Calculated properties

When the nearest metal to an H on metal at an O vacancy holding two H (charge 0) in amorphous In-Ga-Zn oxide (In:Ga:Zn = 2:3:1) is calculated with r2SCAN ΔSCF (remark: not checked against measurements; a learned potential made the glass; some sites include a lasting rearrangement of the glass), the highest In 3d core-level shift among 5 In sites, relative to the mean In 3d binding energy of the defect-free film is 0.19 eV and the site-to-site variation (1σ) in the In 3d core-level shift across the 5 sites where the atom in question is In is 0.16 eV.